First-principles data

r2SCAN+rVV10 on r2SCAN geometries predicts that cleavage along a (111) plane doped with Cd at Ir sites in Ir (space group Fm-3m, #225) (3.91 Cd per nm² or 1 per 4 primitive cells of the plane, neutral cell, cut between atomic planes 2.22 Å apart) (remark: not checked against measurements) has a change in unrelaxed cleavage energy per Cd atom with respect to the pristine crystal of -0.82 eV, a critical stress σc for rigid cleavage, estimated at the r²SCAN peak-stress opening of 39.8 GPa and an estimated change in peak cohesive stress (σ_max − σ_max,pure)/σ_max,pure at the r2SCAN peak-traction opening of -11.6 %.